formula, case, method, remark, ⁷¹Ga quadrupolar coupling constant C_Q [MHz]
a-InGaZnO4 (cooling rate 3 K/ps), "Ga atom (bonded to 4 O at 1.83 to 1.85 Å), quenched structure 1, no defects", LAK on r2SCAN geometries, such values missed their lab check; a learned potential made the glass, 23.4